Computed values

Crystal	Case	Method	Remark	Result
Mo(110) with adsorbed Al(CH₃)Cl	-	rev-vdW-DF2	this method missed its lab check; a pose with a barely broken bond is lower; some starts fell apart, so it may be short-lived	E_f (vs. Al(s), CH₄(g), HCl(g), H₂(g)) -1.84 eV
Cl occupying the oxygen site in a-InGaZnO₄	site-averaged, Fermi level at the conduction band minimum (n-type limit), ½Cl₂ and ½O₂ references	HISS	a learned potential made the glass; not checked against measurements	E^f (q = +1) 2.23 eV
NH2 adsorbed on Ru(0001) precovered with 1.3 dmpd per nm²	1.59 nm² cell, dmpd: 2,4-dimethylpentadienyl	r2SCAN+rVV10//rev-vdW-DF2	the same calculation in rev-vdW-DF2 missed its lab check on clean surfaces	formation energy with NH₃(g) and H₂(g) as reference states -0.70 eV
Rh(211) with adsorbed CHCHCH	-	rev-vdW-DF2	this method missed its lab check	formation energy with CH₄(g) and H₂(g) as reference states 2.35 eV